Simulation summary

When the H–Mg complex (H_i–Mg_B) in zinc-blende BN (charge -1, spin 1/2, about C3v symmetry, nucleus: B with 4 N at 1.51 to 1.61 Å and 1 H at 1.61 Å, 1.61 Å from the atom with the most spin, mean of 3 alike) is calculated with PBEsol on HSE06 geometries (remark: this charge is never the stable one), the isotropic ¹¹B hyperfine coupling constant is 6.42 MHz, the A_dip(¹¹B) (A∥ = A_iso + 2A_dip) is 2.20 MHz, the ¹¹B quadrupolar coupling constant CQ is -0.62 MHz and the net spin within the atom's Voronoi cell is 0.007 electrons.